Calculated properties

tetragonal intermetallic MnPt3Ni12 (P4/mmm) by r²SCAN → transverse sound velocity vt of the polycrystalline aggregate 2.855 km s⁻¹, Debye temperature derived from elastic moduli 418.0 K
tetragonal indium gallium aluminum arsenide InGa2AlAs4 (I-4) by r²SCAN → transverse sound velocity vt of the polycrystalline aggregate 2.881 km s⁻¹, Debye temperature derived from elastic moduli 329.7 K
orthorhombic TiMnFe2Ir2Al2 (Fmm2) by PET-OMat-S (machine-learned potential) → transverse sound velocity vt of the polycrystalline aggregate 3.179 km s⁻¹, Debye temperature derived from elastic moduli 448.2 K
trigonal Ba3OS2 (P-3m1), P3m1 order with 17% unlike pairs by GGA-PBEsol → transverse sound velocity vt of the polycrystalline aggregate 2.205 km s⁻¹, Debye temperature derived from elastic moduli 242.8 K
CaCoAuSi2 (I-4m2) by HSE → transverse sound velocity vt of the polycrystalline aggregate 2.986 km s⁻¹, Debye temperature derived from elastic moduli 379.8 K
tetragonal uranium palladium arsenide UPdAs2 (P4/nmm) by GGA-PBEsol → transverse sound velocity vt of the polycrystalline aggregate 2.367 km s⁻¹, Debye temperature derived from elastic moduli 299.4 K
TiMnIr6 (P-6m2) by r²SCAN → transverse sound velocity vt of the polycrystalline aggregate 2.830 km s⁻¹, Debye temperature derived from elastic moduli 388.4 K
orthorhombic Au3NbS2Se2 (Cmm2) by r²SCAN → transverse sound velocity vt of the polycrystalline aggregate 1.631 km s⁻¹, Debye temperature derived from elastic moduli 181.0 K